* C4H20B4Cl2N2O6 (P-1, triclinic), under 2 GPa pressure: HSE06+BSE binding energy of the lowest direct exciton 2.131 eV, energy of the lowest bright exciton 3.738 eV, refractive index at 589 nm with excitons 1.737
* K5AgO2Se (P4/mmm): HSE06+BSE binding energy of the lowest direct exciton 1.323 eV